Crystal	System	Theory	Remark	Result
gaseous Mg(OH)(dmap)	name: (1-dimethylamino-2-propoxo)(hydroxo)magnesium	binary-encounter-Bethe (BEB) theory on Hartree-Fock orbitals with an ωB97M-V threshold	not checked against measurements	⟨σ_ion v⟩ for Maxwellian electrons at kT_e = 2 eV 3.9e-16 m³/s; ⟨σ_ion v⟩ for Maxwellian electrons at kT_e = 3 eV 3.2e-15 m³/s; ⟨σ_ion v⟩ for Maxwellian electrons at kT_e = 5 eV 2.2e-14 m³/s; ⟨σ_ion v⟩ for Maxwellian electrons at kT_e = 10 eV 1.3e-13 m³/s
gaseous GeEt	name: ethylgermanium	binary-encounter-Bethe (BEB) theory on G0W0 levels//ωB97X-D3(BJ)	not checked against measurements	⟨σ_ion v⟩ for Maxwellian electrons at kT_e = 2 eV 1e-15 m³/s; ⟨σ_ion v⟩ for Maxwellian electrons at kT_e = 3 eV 5.3e-15 m³/s; ⟨σ_ion v⟩ for Maxwellian electrons at kT_e = 5 eV 2.4e-14 m³/s; ⟨σ_ion v⟩ for Maxwellian electrons at kT_e = 10 eV 9.5e-14 m³/s
gaseous VCl3I	name: trichloroiodovanadium	binary-encounter-Bethe (BEB) theory on G0W0 levels//ωB97X-D3(BJ)	not checked against measurements	⟨σ_ion v⟩ for Maxwellian electrons at kT_e = 2 eV 4.8e-16 m³/s; ⟨σ_ion v⟩ for Maxwellian electrons at kT_e = 3 eV 4.2e-15 m³/s; ⟨σ_ion v⟩ for Maxwellian electrons at kT_e = 5 eV 2.8e-14 m³/s; ⟨σ_ion v⟩ for Maxwellian electrons at kT_e = 10 eV 1.4e-13 m³/s
gaseous CH2FCl	name: chlorofluoromethane	binary-encounter-Bethe (BEB) theory on G0W0 levels//ωB97X-D3(BJ)	not checked against measurements	⟨σ_ion v⟩ for Maxwellian electrons at kT_e = 2 eV 7.6e-17 m³/s; ⟨σ_ion v⟩ for Maxwellian electrons at kT_e = 3 eV 8.2e-16 m³/s; ⟨σ_ion v⟩ for Maxwellian electrons at kT_e = 5 eV 6.6e-15 m³/s; ⟨σ_ion v⟩ for Maxwellian electrons at kT_e = 10 eV 4e-14 m³/s
gaseous InH(OH2)	name: aquahydridoindium	binary-encounter-Bethe (BEB) theory on G0W0 levels//ωB97X-D3(BJ)	not checked against measurements	⟨σ_ion v⟩ for Maxwellian electrons at kT_e = 2 eV 8.6e-16 m³/s; ⟨σ_ion v⟩ for Maxwellian electrons at kT_e = 3 eV 4.3e-15 m³/s; ⟨σ_ion v⟩ for Maxwellian electrons at kT_e = 5 eV 1.8e-14 m³/s; ⟨σ_ion v⟩ for Maxwellian electrons at kT_e = 10 eV 7e-14 m³/s
gaseous SnI3	name: tin triiodide	binary-encounter-Bethe (BEB) theory on G0W0 levels//ωB97X-D3(BJ)	not checked against measurements	⟨σ_ion v⟩ for Maxwellian electrons at kT_e = 2 eV 1.3e-15 m³/s; ⟨σ_ion v⟩ for Maxwellian electrons at kT_e = 3 eV 9e-15 m³/s; ⟨σ_ion v⟩ for Maxwellian electrons at kT_e = 5 eV 4.8e-14 m³/s; ⟨σ_ion v⟩ for Maxwellian electrons at kT_e = 10 eV 2e-13 m³/s
gaseous AlMe3(PH3)	name: trimethyl(phosphine)aluminium	binary-encounter-Bethe (BEB) theory on G0W0 levels//ωB97X-D3(BJ)	not checked against measurements	⟨σ_ion v⟩ for Maxwellian electrons at kT_e = 2 eV 5.7e-16 m³/s; ⟨σ_ion v⟩ for Maxwellian electrons at kT_e = 3 eV 4.5e-15 m³/s; ⟨σ_ion v⟩ for Maxwellian electrons at kT_e = 5 eV 2.9e-14 m³/s; ⟨σ_ion v⟩ for Maxwellian electrons at kT_e = 10 eV 1.4e-13 m³/s
gaseous CoCl2(OH2)	name: aquadichlorocobalt	binary-encounter-Bethe (BEB) theory on Hartree-Fock orbitals with an ωB97M-V threshold	not checked against measurements	⟨σ_ion v⟩ for Maxwellian electrons at kT_e = 2 eV 2.1e-16 m³/s; ⟨σ_ion v⟩ for Maxwellian electrons at kT_e = 3 eV 2e-15 m³/s; ⟨σ_ion v⟩ for Maxwellian electrons at kT_e = 5 eV 1.4e-14 m³/s
gaseous BBrI	name: bromoiodoboron	binary-encounter-Bethe (BEB) theory on G0W0 levels//ωB97X-D3(BJ)	not checked against measurements	⟨σ_ion v⟩ for Maxwellian electrons at kT_e = 2 eV 5.4e-16 m³/s; ⟨σ_ion v⟩ for Maxwellian electrons at kT_e = 3 eV 3.9e-15 m³/s; ⟨σ_ion v⟩ for Maxwellian electrons at kT_e = 5 eV 2.2e-14 m³/s; ⟨σ_ion v⟩ for Maxwellian electrons at kT_e = 10 eV 1e-13 m³/s
gaseous Ru(allyl)Br	name: (allyl)bromoruthenium	binary-encounter-Bethe (BEB) theory on G0W0 levels//ωB97X-D3(BJ)	not checked against measurements	⟨σ_ion v⟩ for Maxwellian electrons at kT_e = 2 eV 9.7e-16 m³/s; ⟨σ_ion v⟩ for Maxwellian electrons at kT_e = 3 eV 6.4e-15 m³/s; ⟨σ_ion v⟩ for Maxwellian electrons at kT_e = 5 eV 3.5e-14 m³/s; ⟨σ_ion v⟩ for Maxwellian electrons at kT_e = 10 eV 1.5e-13 m³/s
gaseous SiH(NEt2)2	name: bis(diethylamido)hydridosilicon	binary-encounter-Bethe (BEB) theory on G0W0 levels//ωB97X-D3(BJ)	not checked against measurements	⟨σ_ion v⟩ for Maxwellian electrons at kT_e = 2 eV 1.3e-15 m³/s; ⟨σ_ion v⟩ for Maxwellian electrons at kT_e = 3 eV 8.3e-15 m³/s; ⟨σ_ion v⟩ for Maxwellian electrons at kT_e = 5 eV 4.8e-14 m³/s; ⟨σ_ion v⟩ for Maxwellian electrons at kT_e = 10 eV 2.4e-13 m³/s
gaseous Cu(hfac)2	name: bis(hexafluoroacetylacetonato)copper	binary-encounter-Bethe (BEB) theory on G0W0 levels//ωB97X-D3(BJ)	not checked against measurements	⟨σ_ion v⟩ for Maxwellian electrons at kT_e = 2 eV 2.8e-16 m³/s; ⟨σ_ion v⟩ for Maxwellian electrons at kT_e = 3 eV 2.9e-15 m³/s; ⟨σ_ion v⟩ for Maxwellian electrons at kT_e = 5 eV 2.5e-14 m³/s; ⟨σ_ion v⟩ for Maxwellian electrons at kT_e = 10 eV 1.7e-13 m³/s